First-principles data

We ran r2SCAN+rVV10 on P-3m1 Co2AlSi2(11-20) on Pm-3m Sc3InN(100) and found that its interfacial work of separation is 2.77 J/m², its shortest interatomic distance across the interface is 1.97 angstrom and its ΔΦ (Co2AlSi2 relative to Sc3InN) is 1.63 eV.
When Fd-3m HfMo2(110) on Pnma YScO3(100) is calculated with r2SCAN+rVV10 (remark: this method failed a lab check: work of separation), the interfacial work of separation is 2.51 J/m².
When tetragonal GeO2(100)/cubic ZnSe2(100) is calculated with r2SCAN+rVV10, the interfacial work of separation is 0.60 J/m², the shortest interatomic distance across the interface is 2.04 angstrom and the interface dipole potential is 1.09 eV.
When cubic LuMg(110)/orthorhombic Zr3AlN(010) is calculated with r2SCAN+rVV10, the interfacial work of separation is 2.95 J/m², the shortest interatomic distance across the interface is 2.74 angstrom and the ΔΦ (LuMg relative to Zr3AlN) is -0.26 eV.
We ran r2SCAN+rVV10 on antifluorite Rh2P(110)/γ-AgI(110) (remark: this method failed a lab check: work of separation) and found that its interfacial work of separation is 0.99 J/m².
When the Ni(111)–C(110) (diamond structure) interface is calculated with r2SCAN+rVV10 (remark: this method failed its lab check), the interfacial work of separation is 5.06 J/m², the work of adhesion (capped at twice the metal surface energy) is 4.94 J/m² and the contact angle θ is 0 deg. Experimentally, Ni on C (graphite) has a work of adhesion of 2.985 J/m² (1773 K, liquid metal, not carbon-saturated, wetting angle).
When hexagonal TaB2(0001)/HfO2(010) (Pbca) is calculated with r2SCAN+rVV10 (remark: this method failed a lab check: work of separation), the interfacial work of separation is 2.80 J/m².
When orthorhombic Ta3N5(110)/hexagonal AlN(11-20) is calculated with r2SCAN+rVV10, the interfacial work of separation is 2.04 J/m², the shortest interatomic distance across the interface is 1.86 angstrom and the interface dipole potential is -0.18 eV.
We ran r2SCAN+rVV10 on monoclinic Ga4GeO8(001)/tetragonal Ba2ZnN2(001) and found that its interfacial work of separation is 0.92 J/m², its shortest interatomic distance across the interface is 2.77 angstrom and its interface dipole potential is 3.26 eV.
When F-43m GaP(110) on F-43m GaN(110) is calculated with r2SCAN+rVV10, the interfacial work of separation is 1.70 J/m², the shortest interatomic distance across the interface is 1.77 angstrom and the interface dipole potential is 0.40 eV.
We ran r2SCAN+rVV10 on cubic LiZn(100)/tetragonal Mo5Si3(100) and found that its interfacial work of separation is 2.88 J/m², its shortest interatomic distance across the interface is 2.46 angstrom and its ΔΦ (LiZn relative to Mo5Si3) is -0.98 eV.
We ran r2SCAN+rVV10 on Tl(0001) on Ta-ended TaB2(0001) (aluminium diboride structure) and found that its interfacial work of separation is 2.26 J/m², its work of adhesion (capped at twice the metal surface energy) is 0.94 J/m², its contact angle θ is 0 deg and its equilibrium interface separation d_eq is 2.53 angstrom.